DFT results

H-terminated Ge(111) (one H per top Ge atom) with 3.2 H per nm² additionally adsorbed, cell area 1.25 nm²
functional: r2SCAN+rVV10
remark: a rebuilt layer, which a real surface needn't reach; this method missed its lab check on level shifts
shift of the vacuum level from the unmodified surface, relative to the potential deep in the slab: -0.02 eV